- Nb2WS4Se2, antimony substituting for selenium (SbSe) in a sheet, 1 in 8: r2SCAN meta-GGA substitution energy 1.78 eV
- tetragonal Cr6MnFe [#123], platinum substituting for iron (PtFe), 1 in 4: PET-OMat-S (machine-learned potential) substitution energy 0.13 eV
- monoclinic WInO4 [#14], sulfur substituting for oxygen (SO) (2-fold site), 1 in 16: r2SCAN meta-GGA substitution energy 3.76 eV
- zircon-type LuVO4, palladium substituting for vanadium (Pd_{V}), 1 in 6: HSE06 hybrid DFT (remark: doubtful: it includes the strain energy of another functional's geometry) substitution energy 11.77 eV
- monoclinic Y2Sc2BBr5 [#12], selenium substituting for bromine (SeBr) (next to 3 Sc and 1 Y), 1 in 15: r2SCAN meta-GGA substitution energy -0.28 eV
- ZrNbSi2As2 [P4mm], Hf substituting for Zr, 1 in 4: r2SCAN meta-GGA substitution energy 0.23 eV
- trigonal Mo3SnS7Te [#156], scandium substituting for molybdenum (ScMo) (site 1 of 3), 1 in 9: DFT-LDA (remark: doubtful: it includes the strain energy of another functional's geometry) substitution energy -0.95 eV
- orthorhombic SiGe [#59], bismuth substituting for silicon (BiSi), 1 in 16: r2SCAN meta-GGA substitution energy 1.58 eV
- monoclinic Hf2Ge3SiN8 [#8], indium substituting for germanium (InGe) (3-fold site), 1 in 6: r2SCAN meta-GGA substitution energy 1.32 eV
- monoclinic In4P2AsSb [#8], silicon substituting for arsenic (SiAs) (site 2 of 2), 1 in 4: r2SCAN meta-GGA (remark: doubtful) substitution energy 1.63 eV
- trigonal Zr6NO [#163], phosphorus substituting for oxygen (PO), 1 in 4: HSE06 hybrid DFT substitution energy 3.32 eV
- filled beta-Mn-type Mo3Ni2N, sulfur substituting for nitrogen (SN), 1 in 4: r2SCAN meta-GGA substitution energy 2.71 eV
- monoclinic HgZn5S3Se3 [#6], chlorine substituting for sulfur (ClS) (next to 2 Hg and 2 Zn), 1 in 6: r²SCAN+SOC (remark: doubtful: it includes the strain energy of another functional's geometry) substitution energy 0.88 eV
- pyrochlore La2Ir2O7, nitrogen substituting for oxygen (NO) (next to 4 La), 1 in 28: r²SCAN+D3(BJ) substitution energy 4.84 eV
- trigonal Ti10Ga6C [#162], germanium substituting for gallium (GeGa), 1 in 18: PET-OMAD-S (machine-learned potential) substitution energy -0.80 eV
- triclinic CaCuW2O8 [#2], fluorine substituting for oxygen (FO) (site 4 of 4), 1 in 32: HSE06 hybrid DFT (remark: doubtful: it includes the strain energy of another functional's geometry) substitution energy -0.55 eV